First-principles data

DFT-PBE predicts that Ta$_{2}$NbCrN$_{4}$ [P3m1, No. 156] (+1.2% (0001) biaxial strain) (remark: doubtful) has a DOS near E$_{F}$ (about ±0.2 eV) of 0.516 states/eV per atom, an E$_{strain}$ of 3.595 meV atom⁻¹ and a mean in-plane stress σ$_{∥}$ (positive = tensile) of 3.837 GPa.
DFT-PBEsol predicts that AgCu3Ni2Sn2 [Pmm2] (+0.75% uniaxial strain along [100]) has a DOS near E$_{F}$ (about ±0.2 eV) of 0.451 states/eV per atom, an E$_{strain}$ of 0.171 meV atom⁻¹ and a uniaxial normal stress (compression negative) of 0.629 GPa.
DFT-PBE predicts that TaAl [R-3m] has a DOS near E$_{F}$ (about ±0.2 eV) of 0.641 states/eV per atom, a shear modulus (VRH average) of 38.44 GPa, a VRH Young's modulus of 106.3 GPa, a second-order elastic constant C$_{11}$ of 255.6 GPa, a second-order elastic constant C$_{12}$ of 133.3 GPa and a second-order elastic constant C$_{13}$ of 67.96 GPa.
DFT-PBEsol gives a sheet of ZrSnTe4 (-1% biaxial strain in its plane) (remark: doubtful) a DOS near E$_{F}$ (about ±0.2 eV) of 0.353 states/eV per atom.
SCAN predicts that WGeSi [Cmcm, No. 63] (ε_[100] = +0.8%, uniaxial) (remark: doubtful) has a DOS near E$_{F}$ (about ±0.2 eV) of 0.090 states/eV per atom.
DFT-PBEsol gives HfNb2CN2 [P3m1] a DOS near E$_{F}$ (about ±0.2 eV) of 0.414 states/eV per atom.
DFT-PBEsol predicts that SnMoS$_{4}$ [P3m1, No. 156] (constrained to the SnMoSe$_{4}$ lattice) (remark: doubtful) has a DOS near E$_{F}$ (about ±0.2 eV) of 0.363 states/eV per atom.
revPBE+U predicts that EuB$_{6}$ [Pm-3m, No. 221] (remark: doubtful) has a DOS near E$_{F}$ (about ±0.2 eV) of 0.042 states/eV per atom and a spin polarization near the Fermi level of 55.06 %.
DFT (LDA) predicts that HgMn3Te4 [P-3m1] has a DOS near E$_{F}$ (about ±0.2 eV) of 0.695 states/eV per atom, a spin polarization near the Fermi level of -7.29 % and a largest local magnetic moment (spin contribution) of 3.476 μ_B.
DFT-r2SCAN gives MoPdSi [F-43m, No. 216] a DOS near E$_{F}$ (about ±0.2 eV) of 0.422 states/eV per atom, a mean magnitude of the group velocity on the Fermi surface of 1.919 10⁵ m/s, a spin polarization near the Fermi level of 93.52 % and a largest local magnetic moment (spin contribution) of 1.688 μ_B.
DFT-r2SCAN predicts that Pb2TiNbO6 [P4/mmm] (at 20 GPa) has a DOS near E$_{F}$ (about ±0.2 eV) of 0.229 states/eV per atom.
DFT-PBEsol predicts that Ta$_{3}$C$_{2}$ [P6$_{3}$/mmc, No. 194] has a DOS near E$_{F}$ (about ±0.2 eV) of 0.576 states/eV per atom.
r2SCAN+rVV10 predicts that K2NiF4-type Sr$_{2}$CrO$_{4}$ (at a pressure of 6 GPa) has a DOS near E$_{F}$ (about ±0.2 eV) of 0.364 states/eV per atom, a spin polarization near the Fermi level of 100 % and a largest local magnetic moment (spin contribution) of 1.957 μ_B.
vdW-DF-C09 predicts that rutile WO$_{2}$ [P4$_{2}$/mnm, No. 136] has a DOS near E$_{F}$ (about ±0.2 eV) of 0.315 states/eV per atom.
rev-vdW-DF2 gives ordered FeSe$_{0.5}$Te$_{0.5}$ [P4mm, No. 99] a DOS near E$_{F}$ (about ±0.2 eV) of 0.784 states/eV per atom, a mean magnitude of the group velocity on the Fermi surface of 2.638 10⁵ m/s, a spin polarization near the Fermi level of 0.91 % and a largest local magnetic moment (spin contribution) of 1.745 μ_B.
r2SCAN+rVV10 gives TaNbP2 [Pmm2] (+2% uniaxial strain along [010]) (remark: doubtful) a DOS near E$_{F}$ (about ±0.2 eV) of 0.093 states/eV per atom.